Calculated properties

Task: estimate the DD-PBE0 on HSE06 geometries result for the Mn_{In} defect in cubic In₂O₃ (charge 0, spin 2, on the In site with 6 O at a mean 2.19 Å, about C2 symmetry, nucleus: In with 6 O at 2.16 to 2.24 Å, 3.75 Å from the atom with the most spin, mean of 2 alike) (remark: the isotropic part lacks core polarization).
Answer: ¹¹⁵In isotropic hyperfine constant 10.6 MHz and ¹¹⁵In anisotropic HF coupling A_aniso (A∥ = A_iso + 2A_aniso) 0.52 MHz

Q: What does r2SCAN on HSE06 geometries give for the Nᵢ defect in ZnGaInO₄ (P2/m) (Ga and Zn ordered in rows, charge +1, spin 1, about Cs symmetry, nucleus: In with 5 O at 2.09 to 2.26 Å and 1 N at 2.26 Å, 2.26 Å from the atom with the most spin, mean of 2 alike) (remark: this charge is never the stable one; the isotropic part lacks core polarization)?
A: The ¹¹⁵In isotropic hyperfine constant is 55.0 MHz and the ¹¹⁵In anisotropic HF coupling A_aniso (A∥ = A_iso + 2A_aniso) is 12.0 MHz.